First-principles data

Calculations on LiSr3RhO6 (space group R-3c, No. 167) with r2SCAN yield a site moments (Rh) of 0.92 μB.

With r2SCAN, we obtain for Th3P4-type U3As4 a site moments (U) of 2.03 μB and a site moments (As) of -0.18 μB. In the lab, it shows an ordered moment of 1.82 μB (Th3P4 type, for U, net moment along [111]).

With r2SCAN, we obtain for C14 HfFe2 a site moments (Hf) of -0.59 μB.

Calculations on Fe3NiPt2 (space group C2/m, No. 12) with r2SCAN yield a site moments (Ni) of 0.85 μB and a site moments (Pt) of 0.35 μB.

With r2SCAN+rVV10, we obtain for Na2TlNpCl6 (space group R3, No. 146) a site moments (Np) of 3.69 μB.

With r2SCAN+U, we obtain for CoMnTeO6 (space group P4_2nm, No. 102) a site moments (Co) of 2.53 μB and a site moments (Mn) of 2.81 μB.

With r2SCAN, we obtain for Sr2CaRuO6 (space group Fm-3m, No. 225) a site moments (Ru) of 1.08 μB and a site moments (O) of 0.06 μB.

Calculations on CoIr3 (space group Imm2) with r2SCAN yield a site moments (Co) of 2.23 μB.